Simulation summary

With SevenNet-0 (machine-learned potential), we obtain for CrAl8 (space group I4/mmm, #139) a heat of formation of -0.09 eV per atom.

Calculations on Sc2S2Te (space group Immm, #71) with PET-OMat-S (machine-learned potential) yield a heat of formation of -1.67 eV per atom.

Calculations on Ba2SnBi2 (space group Cmc21, #36) with HSE06 yield a heat of formation of -0.82 eV per atom.

With LDA, we obtain for Ge2TiCl7F (space group Cm, #8) (remark: doubtful: it includes the strain energy of another functional's geometry) a heat of formation of -1.49 eV per atom.

With PBEsol, we obtain for BaHg4Sb2 (space group C2/m, #12) a heat of formation of -0.31 eV per atom.

With LDA, we obtain for thortveitite-type Sc2Ge2O7 (space group C2/m) a heat of formation of -2.84 eV per atom.

With AM05, we obtain for Nb2V2Pt (space group P2/m, #10) (remark: doubtful: it includes the strain energy of another functional's geometry) a heat of formation of -0.16 eV per atom.

With MACE-MPA-0+D3(BJ) (machine-learned potential), we obtain for AgAuGa2O4 (space group C2, #5) a heat of formation of -1.11 eV per atom.

With PBEsol, we obtain for TaNbC2 (space group C2/m, #12) (C2/m ordering) a heat of formation of -0.66 eV per atom.

Calculations on SrMgSCl2 (space group P2/m) with PBEsol (remark: doubtful: it includes the strain energy of another functional's geometry) yield a heat of formation of -2.01 eV per atom.

With r2SCAN+rVV10+SOC, we obtain for BePb4S3Se2 (space group I4/mmm) (remark: doubtful: it includes the strain energy of another functional's geometry) a heat of formation of -0.51 eV per atom.

With PBEsol, we obtain for Ba3FeRuO8 (space group R3m, #160) a heat of formation of -1.98 eV per atom.

With BEEF-vdW, we obtain for PbGe10C3 (space group Imm2, #44) (remark: doubtful: it includes the strain energy of another functional's geometry) a heat of formation of 0.69 eV per atom.

Calculations on Ba2ZnO3 (space group P-3m1, #164) with PBEsol+D3(BJ) yield a heat of formation of -2.03 eV per atom.

With RPA@r2SCAN, we obtain for LiZrRhPb (space group F-43m, #216) a heat of formation of -0.59 eV per atom.

With LAK, we obtain for YSc4Ir5 (space group P4/mmm, #123) (remark: doubtful: it includes the strain energy of another functional's geometry) a heat of formation of -1.12 eV per atom.